Simulation summary

## Y4Sn2C [I4/mmm]
hybrid DFT (HSE06) results
bandgap calculated with spin–orbit coupling (SOC): 0.00 eV

## La2Pd9Bi [P4/mmm]
DFT (r2SCAN) results
Fermi-level DOS projected onto La 5d orbitals (per eV per La atom): 0.24
Fermi-level DOS projected onto La 4f orbitals (per eV per La atom): 0.033
Fermi-level DOS projected onto Pd 4d orbitals (per eV per Pd atom): 0.11
Fermi-level DOS projected onto Bi 6s orbitals (per eV per Bi atom): 0.020
Fermi-level DOS projected onto Bi 6p orbitals (per eV per Bi atom): 0.50

## Ni3P2 [C2/m]
DFT (r2SCAN) results
real part of the relative permittivity at 633 nm: -1.8
Im(ε) at 633 nm: 14

## Ag4MgPd3O8 [C2/m]
DFT (r2SCAN) results
Vzz(Mg): 1.14 ×10²¹ V/m²
Mg-site field-gradient asymmetry parameter: 0.01
magnitude of CQ(Mg): 5.47 MHz
highest Mg NQR frequency: 1.64 MHz